an α-In2Se3-type monolayer of In2Se3 at the transition state of uniform reversal with its dipole opposite to the polar form's, the polar form is taken with its fourfold metal below and sixfold above, in an applied vertical field D/ε0, positive upward, atoms held fixed
functional: DFT-LDA
remark: not checked against measurements
energy relative to its polar form at 2 V/nm: 4.2 meV per 5-atom cell

an α-In2Se3-type monolayer of In2S3 at the transition state of uniform reversal with its dipole opposite to the polar form's, the polar form is taken with its fourfold metal below and sixfold above, in an applied vertical field D/ε0, positive upward, atoms held fixed
functional: GGA-PBEsol
remark: not checked against measurements
energy relative to its polar form at 2 V/nm: -7.64 meV per 5-atom cell